DFT results

LDA run on Bi2S3, sheet, +2% biaxial strain in its plane finished: hole eff. mass (directional harmonic avg.) = 1.399 m_0, energy relative to the unstrained structure = 4.400 meV atom⁻¹, mean normal membrane stress (tension positive) = 0.899 N/m
rev-vdW-DF2 run on WMoSTe3 (P3m1), -1% uniaxial strain along [11-20] finished: hole eff. mass (directional harmonic avg.) = 1.194 m_0, energy relative to the unstrained structure = 1.160 meV atom⁻¹, σ_uniaxial (tensile > 0) = -1.526 GPa
PBE run on Sb₂S₃, two-dimensional structure finished: hole eff. mass (directional harmonic avg.) = 0.444 m_0
GLLB-SC run on trigonal ZnCdS₂ (No. 156), +3% [112̄0] uniaxial strain finished: hole eff. mass (directional harmonic avg.) = 0.495 m_0
r²SCAN+D3(BJ) run on In6Se5S, sheet, +2% uniaxial strain along a shortest lattice vector, other dimensions held (remark: doubtful) finished: hole eff. mass (directional harmonic avg.) = 5.560 m_0
RPBE run on Zr3HfO8 (Pmm2), +1% uniaxial strain along [001] finished: hole eff. mass (directional harmonic avg.) = 1.281 m_0
PBE+D4 run on monoclinic AlGaLi₂O₄ (No. 7) (remark: doubtful) finished: hole eff. mass (directional harmonic avg.) = 1.518 m_0
PBEsol run on monoclinic GeHfO₄ (No. 4) (remark: doubtful) finished: hole eff. mass (directional harmonic avg.) = 2.951 m_0
PBEsol run on tetragonal YGe₂TaO₆ (No. 123) (remark: doubtful) finished: hole eff. mass (directional harmonic avg.) = 1.837 m_0
GLLB-SC run on orthorhombic Ga₃InN₄ (No. 38), (010) plane strained biaxially by -1.5%, remaining dimensions unchanged finished: hole eff. mass (directional harmonic avg.) = 0.384 m_0
PBEsol run on Mg3Zn4S3Se4 (Imm2), -3% biaxial strain in the (001) plane finished: hole eff. mass (directional harmonic avg.) = 0.437 m_0, energy relative to the unstrained structure = 9.290 meV atom⁻¹, average in-plane normal stress (+ tensile, − compressive) = -2.215 GPa
PBEsol run on trigonal Zn₃Se₂Te (No. 156) finished: hole eff. mass (directional harmonic avg.) = 0.229 m_0
LDA run on 1T-HfS2 (P-3m1), +3.38% shear strain between [1-100] and [0001] finished: hole eff. mass (directional harmonic avg.) = 0.618 m_0, energy relative to the unstrained structure = 1.199 meV atom⁻¹, shear stress component = 0.511 GPa
PBEsol run on Cd5Zn5S2Te8 (Cm) (remark: doubtful: the gap is so narrow that the bands may be inverted) finished: hole eff. mass (directional harmonic avg.) = 0.167 m_0
PBEsol run on monoclinic Ti₂ZrO₆ (No. 5) (remark: doubtful) finished: hole eff. mass (directional harmonic avg.) = 1.868 m_0
PBEsol+D3 run on rhombohedral SnSiC₂ (No. 160) finished: hole eff. mass (directional harmonic avg.) = 0.408 m_0, Voigt–Reuss–Hill shear modulus = 119.6 GPa, Hill-averaged Young's modulus = 289.7 GPa, elastic stiffness c11 = 345.2 GPa, elastic stiffness c12 = 85.59 GPa
PBEsol run on Pb2InSbO6 (P4/mmm) finished: hole eff. mass (directional harmonic avg.) = 0.638 m_0
WC run on rhombohedral GeSi₄C₅ (No. 160) finished: hole eff. mass (directional harmonic avg.) = 0.519 m_0
RPBE run on monoclinic AlScY₆N₈ (No. 12) (remark: doubtful: the gap is so narrow that the bands may be inverted) finished: hole eff. mass (directional harmonic avg.) = 0.391 m_0
PBE run on β-Si₃N₄ finished: hole eff. mass (directional harmonic avg.) = 1.047 m_0
revTPSS run on tetragonal Bi₂YO₄Cl (No. 123), ε = +2.25% along [001], all other strain components zero finished: hole eff. mass (directional harmonic avg.) = 0.963 m_0, energy relative to the unstrained structure = 1.909 meV atom⁻¹, σ_uniaxial (tensile > 0) = 1.840 GPa
GLLB-SC run on KSrCO3F (P-6m2), +2% biaxial strain in the (0001) plane, other dimensions held (remark: doubtful) finished: hole eff. mass (directional harmonic avg.) = 2.769 m_0
revPBE run on HAlO₂, two-dimensional structure, in-plane uniaxial ε = +2.4%, ⊥ shortest lattice translation finished: hole eff. mass (directional harmonic avg.) = 0.781 m_0, energy relative to the unstrained structure = 3.325 meV atom⁻¹, uniaxial stress as force per unit width (positive for tension) = 3.166 N/m
PBEsol run on tetragonal SnTiCa₂O₆ (No. 123) finished: hole eff. mass (directional harmonic avg.) = 1.125 m_0
r²SCAN+rVV10 run on KLaZr2O6 (I-42m), -1.2% biaxial strain in the (001) plane finished: hole eff. mass (directional harmonic avg.) = 1.331 m_0
PBE run on trigonal Al₅Y₂BN₈ (No. 156) finished: hole eff. mass (directional harmonic avg.) = 0.917 m_0
rev-vdW-DF2 run on orthorhombic AlB₅N₆ (No. 38), P = 2 GPa (remark: doubtful) finished: hole eff. mass (directional harmonic avg.) = 1.148 m_0
PBE run on Al3PAsSb (P3m1) finished: hole eff. mass (directional harmonic avg.) = 0.256 m_0
PBE run on monoclinic WSnO₅ (No. 6), -2.4% [001] uniaxial strain (remark: doubtful) finished: hole eff. mass (directional harmonic avg.) = 2.101 m_0
MS2 run on cubic Sn₃SiC₄ (No. 215), biaxial ε∥ = -0.5%, (001) plane finished: hole eff. mass (directional harmonic avg.) = 0.498 m_0
PBE+D3 run on rhombohedral Al₂GaLuO₆ (No. 146), (101̄0) plane strained biaxially by +2.4%, remaining dimensions unchanged (remark: doubtful) finished: hole eff. mass (directional harmonic avg.) = 2.946 m_0
optB88-vdW run on trigonal TiSn₂S₃Se₃ (No. 156) finished: hole eff. mass (directional harmonic avg.) = 0.218 m_0